1. an extra Ir atom in amorphous Al2O3, charge -1, Fermi level at mid-gap, mean over cells' lowest sites: DD-PBE0 on r2SCAN geometries (remark: not checked against measurements; a learned potential made the glass) solution energy (against a free Ir atom) -1.05 eV